Computed values

With r2SCAN-D4/SMD//B3LYP-D4, we obtain for aqueous-phase scission of the silicon–oxygen bond in Si(OH)3-OSi(OH)2F (a molecular model for SiO2) by HF (3 extra explicit H2O, [etchant] = 1 M, associative pathway) (remark: this method missed its lab check; the change with temperature is unreliable) a log10 of the Eyring rate per bond in s⁻¹ (80 °C, 1 mol/L of etchant) of 5.4.
With r2SCAN, we obtain for CdSe [F-43m] (in tension along [110], other stresses relaxed) a shortest Cd-Se distance (among the unstrained crystal's neighbours, at the highest stress) of 2.65 Å and a longest Cd-Se distance (among the unstrained crystal's neighbours, at the highest stress) of 2.78 Å.
Calculations on the oxidation of the Si–Ge bond in Si(GeH3)3-GeH3 (a cluster model of SiGe) by aqueous H2O2 in the presence of HF (one-step oxidation mechanism, with 3 additional explicit waters, etchant as a preformed complex at 1 M) with ωB97M-V/C-PCM//B3LYP-D4 (remark: this method missed its lab check) yield a Gibbs energy of the reactant complex relative to the separated reactants (25 °C) of 42.4 kJ/mol, a Gibbs energy of the transition state relative to the separated reactants (Si-O forms, Ge-O forms, Si-Ge breaks, O-O breaks and 4 H transfers, 25 °C) of 156.3 kJ/mol and a Gibbs energy of the product complex relative to the separated reactants (25 °C) of -370.7 kJ/mol.
With r2SCAN on HSE06 geometries, we obtain for oxygen-site nitrogen paired with lanthanum-site yttrium in A-lanthana (charge state 0, total spin 1/2, O site with CN = 6 (avg. O–La 2.73 Å), point group ≈ Cs) a net spin on all the La atoms of 0.04 electrons, a net spin on all the N atoms of 0.88 electrons, a net spin on all the O atoms of 0.08 electrons and a net spin on all the Y atoms of 0.00 electrons.
With spin-polarized r2SCAN+rVV10 on geometries relaxed without spin, we obtain for a ferroelectric Pca2_1 Hf0.5Zr0.5O2(001) film sandwiched between Ti-terminated TiN(111) electrodes under short-circuit conditions (8 cation planes thick, ordered alloy, rock-salt TiN strained to fit the film, abrupt single-domain model, polarization counted from cubic fluorite, with 1/2 O removed and 1/2 F added for each outermost cation at its top interface, polarized away from the top interface) (remark: not checked against measurements; the film became distorted at an interface; the reference film became distorted at an interface; includes any change in the interface's reconstruction) an energy change from the stoichiometric interface (relative to O2 and F2 at 0 K, uncorrected) of 0.97 eV per O replaced.
Calculations on the reaction Co(iPr-amd)2* → Co(CH3CH(CH3)NC(CH3)NC(CH3)CH3)(iPr-amd)* + H* on Co/Si-terminated CoSi(100) precovered with 1.9 N(CH3)2 per nm² (1.56 nm² cell, iPr-amd: N,N'-diisopropylacetamidinate) with harmonic transition-state theory on rev-vdW-DF2 (remark: this method missed its lab check on clean surfaces' barriers; close to its periodic image, so may depend on the cell's size; the barrier may be far too high, as the path may not begin at the reactant's lowest pose; may be too fast, as any rise to the separated fragments isn't counted) yield a log10 of the forward rate constant in s⁻¹ (200 °C) of -6.2, a log10 of the forward rate constant in s⁻¹ (300 °C) of -2.9 and a log10 of the forward rate constant in s⁻¹ (400 °C) of -0.5.
Calculations on oxygen-site nitrogen paired with the lithium interstitial in zinc(II) oxide (ZnO) (charge +1, spin 1/2, about Cs symmetry, nucleus: Zn with 3 O at 1.97 to 2.00 Å and 1 N at 1.98 Å, 1.98 Å from the atom with the most spin) with HSE06 (remark: the isotropic part lacks core polarization) yield a principal ⁶⁷Zn hyperfine value (smallest in size) of -3.01 MHz, a principal ⁶⁷Zn hyperfine value (middle in size) of -11.1 MHz and a principal ⁶⁷Zn hyperfine value (largest in size) of -16.6 MHz.
With LC-ωPBE-D3(BJ)/SMD//B3LYP-D4, we obtain for the aqueous-phase hydrolysis of the Ti-O linkage by H3O⁺ in the Ti(OH)3-OTi(OH)3 cluster representing TiO2 (6 additional explicit water molecules, 1 M etchant, hydrolysis) (remark: this method missed its lab check; the change with temperature is unreliable; the metal has fewer neighbors than in many solids, so may react far more easily than its film; the metal may hold too few waters; ωB97M-V's barriers on metals are below measured ones; forms with a further bridge, which can be much lower, were left out) a log10 of the Eyring rate per bond in s⁻¹ (80 °C, 1 mol/L of etchant) of 6.4 and a log10 of the Eyring rate per bond in s⁻¹ (160 °C, 1 mol/L of etchant) of 7.6.
Calculations on Ta(NtBu)(NEt2)3 adsorbed on Si0.5Ge0.5(100)-(2×1), with one Cl on each dimer atom (coverage 0.41 per nm², intact) with r2SCAN+rVV10 (remark: the gap nearly closes, so it's sensitive to the cell and method; one random arrangement of the alloy) yield a shortest nonbonded distance from adsorbate H to surface Cl of 2.79 Å.
With PBEsol ΔSCF on r2SCAN+rVV10 geometries, we obtain for a C atom (in C6H14N; bonded to H, N and 2 C; one of 2 alike) of the adsorbed product of the step SiH3(NiPr2) → SiH3* + NiPr2* on bare Co(0001) surface (1.19 nm⁻² coverage) (remark: not checked against measurements; the product may have lower forms) a core-level C 1s binding-energy shift (relative to C bonded to H, N and 2 C in gaseous SiH3(NiPr2), after adding the adsorbate-free surface's work function) of -1.09 eV.
Calculations on Cl at an interstitial site in amorphous In-Ga-Zn oxide (In:Ga:Zn = 3:2:1 at. ratio) (at a site hosting a chloride anion at q = -1, Cl coordinated to two In (2.60 Å, 2.69 Å), EF = EC, ½Cl2 reference) with HISS (remark: a learned potential made the glass; not checked against measurements; one site in one model; includes a lasting rearrangement of the glass) yield a formation energy (charge -1) of -1.58 eV.
Calculations on an O atom (bonded to 4 In; 2.92 Å from the defect) at an O vacancy (charge 0; the missing O was bonded to 3 In; nearest metals In at 1.5 Å, In at 2.2 Å, In at 2.6 Å, In at 3.5 Å and Zn at 3.5 Å) in amorphous phase of In-Ga-Zn-O with 5:1:6 cation stoichiometry with r2SCAN (remark: not checked against measurements; a learned potential made the glass; includes a lasting rearrangement of the glass; with the core hole its sign may differ) yield an initial-state O 1s binding-energy shift (relative to its element's mean in the defect-free film) of 0.09 eV and an initial-state O 1s binding-energy shift (relative to the same atom without the defect) of 0.03 eV.
Calculations on an F atom (bonded to Ta, and to Hf of the surface; F-Ta 2.11 Å, F-surface Hf 2.18 Å) of intact adsorbed TaF5 on OH-terminated amorphous HfO2 (6.7 OH nm⁻²) (0.84 nm⁻² coverage) with r2SCAN ΔSCF on r2SCAN+rVV10 geometries (remark: its lab check passed, but had no case like this; one small patch, and a learned potential made the glass) yield a core-level F 1s binding energy (from the vacuum level of the adsorbate-free surface, calibrated to one measured line) of 689.77 eV.
Calculations on aluminum-site gallium paired with a nitrogen self-interstitial in aluminum nitride (AlN) (most stable geometry for each charge state) with HSE06 (remark: not checked against measurements) yield a lowest principal value of the elastic dipole (positive if it expands the crystal) (charge +1, Fermi level at the valence band top) of 11.5 eV, a middle principal value of the elastic dipole (positive if it expands the crystal) (charge +1, Fermi level at the valence band top) of 15.5 eV and a highest principal value of the elastic dipole (positive if it expands the crystal) (charge +1, Fermi level at the valence band top) of 25.4 eV.
With PBE0-D4//rev-vdW-DF2, we obtain for solid Hg(C9H18NS2)2 (C9H18NS2 has SMILES CC(C)CN(CC(C)C)C(=S)[S-]) (molecular solid, space group: C2/c, formula units per primitive cell: 4) (remark: the same calculation in rev-vdW-DF2 missed its lab check on differences between like compounds) a static sublimation energy (no vibrations) of 156.1 kJ/mol, a sublimation enthalpy at 298 K (estimated as the static energy minus 2RT) of 151.1 kJ/mol and a D4 dispersion part of the static sublimation energy of 175.7 kJ/mol.
With PBEsol, we obtain for the band of the O-H stretch of OH bonded to Ga and In (one mode per cell) at the reacting site after the step O-H* + O-HfCl3* → (O)2HfCl2* + HCl (earlier: HfCl4 binds at O-H and loses Cl as HCl) on a-InGaZnO4 (6.9 OH/nm²) (cell covering 1.2 square nanometres) (remark: one small patch, and a learned potential made the glass; the product may have lower forms) a mean length of the stretching bonds of 0.974 Å.